At the r²SCAN+rVV10 and r²SCAN level, CaGeTe2 (space group Pm) shows a wavenumber ν̃ of the most intense IR line of 84 cm^-1, an intensity of the strongest IR band of 464 km/mol, an IR intensity summed over all modes of 1159 km/mol and a maximum polar-mode LO frequency ωLO of 208 cm^-1. At the r²SCAN + spin-orbit coupling level, molybdenum dibromide dioxide (MoO2Br2) (space group Cc) (remark: The undoped crystal's own electrons and holes change the coefficient by 10 μV/K or more up to 10¹⁸ per cm³ at 900 K, and the second set's often at heavier doping and lower temperature too. Those values hang on the gap, and on giving electrons and holes the same relaxation time. r2SCAN usually makes a gap too narrow. HSE06 gives these bands a gap of 1.98 eV) shows an intrinsic thermopower at 900 K of -47 μV K⁻¹. According to r2SCAN, YPdGa2 (space group Cmcm) has a per cent change in a-axis length for a unit-cell volume change of 1 per cent of 0.23, a percent change in lattice parameter b per 1% change in volume of 0.37 and a Δc/c0 in percent at a ΔV/V0 of 1% of 0.41. According to r²SCAN+U, barium manganese fluoride (BaMnF4) (space group Cmc21) (remark: without LO-TO splitting) has an ω_max(Γ) of 447 cm^-1. According to r2SCAN, Li4(BH4)(NH2)3 (space group I213) has an average second-order on-site IFC of Li atoms of 66 N/m, an average second-order on-site IFC of B atoms of 510 N/m, an average second-order on-site IFC of N atoms of 533 N/m and an average second-order on-site IFC of H atoms of 208 N/m. At the r2SCAN level, calcium orthoborate (Ca3(BO3)2) (space group Pnnm) shows a wavenumber ν̃ of the most intense IR line of 1248 cm^-1, an intensity of the strongest IR band of 2302 km/mol, an IR intensity summed over all modes of 7924 km/mol and a maximum polar-mode LO frequency ωLO of 1369 cm^-1. According to r2SCAN, BaNd2MnS5 (space group I4/mcm) (temp. 300 K) has a κph ∥ a of 1.3 W m-1 K-1, a κ_lat (b axis) of 1.3 W m-1 K-1 and a lattice thermal conductivity κl in the c direction of 1.2 W m-1 K-1. According to r²SCAN + spin-orbit coupling, SrP2 (space group P21/c) (remark: The undoped crystal's own electrons and holes change the coefficient by 10 μV/K or more up to 10¹⁸ per cm³ at 900 K, and the second set's often at heavier doping and lower temperature too. Those values hang on the gap, and on giving electrons and holes the same relaxation time. r2SCAN usually makes a gap too narrow. HSE06 gives these bands a gap of 1.44 eV) has an intrinsic σ/τ along the most conductive axis at 600 K of 0.00035 ×10¹⁸ per Ω m s, an intrinsic σ/τ along the most conductive axis at 900 K of 0.017 ×10¹⁸ per Ω m s, a second-largest principal value of intrinsic σ/τ at 600 K of 0.00017 ×10¹⁸ per Ω m s, a second-largest principal value of intrinsic σ/τ at 900 K of 0.0090 ×10¹⁸ per Ω m s, an undoped σ/τ along the least conducting axis at 600 K of 0.00013 ×10¹⁸ per Ω m s and an undoped σ/τ along the least conducting axis at 900 K of 0.0075 ×10¹⁸ per Ω m s. According to r²SCAN and HSE06, SrMnAsF (space group P4/nmm) has a maximum polar-mode LO frequency ωLO of 371 cm^-1. At the r²SCAN + spin-orbit coupling level, CuP2 (space group P21/c) (remark: The undoped crystal's own electrons and holes change the coefficient by 10 μV/K or more up to 10¹⁸ per cm³ at 900 K, and the second set's often at heavier doping and lower temperature too. Those values hang on the gap, and on giving electrons and holes the same relaxation time. r2SCAN usually makes a gap too narrow. HSE06 gives these bands a gap of 1.52 eV) shows an intrinsic thermopower along the most conductive direction at 600 K of 222 μV K⁻¹, an intrinsic thermopower along the most conductive direction at 900 K of 190 μV K⁻¹, a Seebeck coeff. (intrinsic, 2nd most conductive direction, 600 K) of 278 μV K⁻¹, a Seebeck coeff. (intrinsic, 2nd most conductive direction, 900 K) of 149 μV K⁻¹, a Seebeck coeff. (intrinsic, 3rd most conductive direction, 600 K) of -76 μV K⁻¹ and a Seebeck coeff. (intrinsic, 3rd most conductive direction, 900 K) of -75 μV K⁻¹. At the r2SCAN level, Al8SbAs7 (space group F-43m) shows a powder SHG coefficient of 25.5 pm/V, a d_max for E(2ω) ∥ E(ω) of 34.8 pm/V, an index of refraction (n) of 2.921 and a Miller coefficient of 0.060 pm/V. At the HSE06 level, La2InGaO6 (space group P21/c) shows an ion-clamped dielectric constant of 4.29, an index of refraction (n) of 2.07, a birefringence magnitude of 0.029, an electronic zero-frequency reflectivity R(0) of 0.122 and an electronic contribution to the polarizability of 16.2 Å³ per formula unit. According to r²SCAN + spin-orbit coupling, n-type conduction in Ba3Bi2TeO9 (space group P-3c1) has a peak thermoelectric power factor per relaxation time at 300 K of 2.9 ×10¹⁰ W/(m K² s), a peak thermoelectric power factor per relaxation time at 600 K of 7.2 ×10¹⁰ W/(m K² s) and a peak thermoelectric power factor per relaxation time at 900 K of 12 ×10¹⁰ W/(m K² s). According to r2SCAN, platinum silicide (PtSi) (space group I4/mcm) has an electron–phonon coupling constant λ of 0.19, a share of the total EPC constant due to the three lowest-frequency phonon branches of 38 %, a critical temperature for superconductivity of 0.00 K, a superconducting Tc from anisotropic theory of 0.00 K, an electronic specific heat coefficient γ including electron-phonon enhancement of 0.85 mJ/(K² mol of formula units) and a density of states at the Fermi level for both spins of 0.15 per eV per atom. Experiment gives PtSi (B31, Pnma) a superconducting temperature of 0.88 K. At the PBEsol + spin-orbit coupling level, CaIrSn2 (space group Cmcm) shows a plasma energy ħω_p along a of 4.4 eV, a plasma frequency along the b axis of 3.1 eV and an ωp (E ∥ c) of 3.3 eV. At the r2SCAN level, YCd4O(BO3)3 (space group Cm) shows an ion-clamped dielectric constant of 3.57, an index of refraction (n) of 1.89, a birefringence magnitude of 0.075, an electronic zero-frequency reflectivity R(0) of 0.095, an electronic contribution to the polarizability of 23.6 Å³ per formula unit and a maximum polar-mode LO frequency ωLO of 1351 cm^-1.